Calculated properties

GGA-PBE run on PdCuNiSn (space group F-43m), at 5 GPa finished: density of states within about 0.2 eV of the Fermi level = 0.500 states/eV per atom, mean Fermi velocity = 7.041 10⁵ m/s
AM05 run on CoAgSnSb (space group #31) finished: density of states within about 0.2 eV of the Fermi level = 0.663 states/eV per atom, spin polarisation near the Fermi level = -17.35 %, largest spin moment on one atom = 0.307 μB
GGA-PBE run on Ti3MoSi4 (space group #6) finished: density of states within about 0.2 eV of the Fermi level = 0.599 states/eV per atom
r²SCAN run on RbBi2 (space group Fd-3m) (remark: doubtful) finished: density of states within about 0.2 eV of the Fermi level = 0.646 states/eV per atom
MS2 run on TaS2, sheet, -2% biaxial strain in its plane finished: density of states within about 0.2 eV of the Fermi level = 0.718 states/eV per atom, energy relative to the unstrained cell = 14.28 meV/atom, mean in-plane stress, positive in tension = -3.644 N/m
GGA-PBEsol run on 1T-PdSe2, under an applied pressure of 3 GPa finished: density of states within about 0.2 eV of the Fermi level = 0.409 states/eV per atom, mean Fermi velocity = 5.830 10⁵ m/s
PW91 run on WMoC2 (space group Pmm2), -1.6% uniaxial strain along [010] finished: density of states within about 0.2 eV of the Fermi level = 0.184 states/eV per atom, mean Fermi velocity = 5.142 10⁵ m/s
GGA-PBE run on Cd5ZnP2BiAs (space group Amm2), +3% biaxial strain in the (001) plane finished: density of states within about 0.2 eV of the Fermi level = 0.117 states/eV per atom
r²SCAN+rVV10 run on TiNbSi2 (space group #25) finished: density of states within about 0.2 eV of the Fermi level = 0.521 states/eV per atom, mean Fermi velocity = 5.065 10⁵ m/s
LAK run on RuNiGe2 (space group Pmc21), +1.2% biaxial strain in the (001) plane finished: density of states within about 0.2 eV of the Fermi level = 0.219 states/eV per atom
GGA-PBE run on Ru2CoAl3 (space group #164) finished: density of states within about 0.2 eV of the Fermi level = 0.695 states/eV per atom, Drude plasma energy (mean over directions) = 5.397 eV, Drude plasma energy (in the basal plane) = 5.451 eV, Drude plasma energy (along c) = 5.286 eV, resistivity times mean free path, ρλ (mean over directions) = 8.942 10⁻¹⁶ Ω m², resistivity times mean free path, ρλ (in the basal plane) = 9.185 10⁻¹⁶ Ω m²
WC run on ZnAl2 (space group #164), biaxially strained by -3% in the (0001) plane, cell otherwise fixed finished: density of states within about 0.2 eV of the Fermi level = 0.349 states/eV per atom, mean Fermi velocity = 12.56 10⁵ m/s